Calculated properties

crystal & symmetry & method & remark & formation energy from the elements [eV atom⁻¹] \\
\hline
AuAlS2 & #166 & RPA@r2SCAN & - & -0.97 \\
WPtCu & P-6m2 & BLYP & - & -0.02 \\
AuRhF4 & Cmmm & vdW-DF3-opt1 & - & -1.07 \\
CdZnPb2As4 & #82 & r2SCAN & - & -0.10 \\
Ir2CuAl4 & R-3m & TM & doubtful: it includes the strain energy of another functional's geometry & -0.62 \\
Zr4C3N & #123 & PET-MAD-S 1.6 (machine-learned potential) & - & -1.32 \\
In3AlAs4 & P3m1 & PET-OMAD-S (machine-learned potential) & - & -0.24 \\
LaIn2HgSi & #107 & BLYP & doubtful: it relaxed to a cell whose proportions differ from the given one's by over 8% & -0.30 \\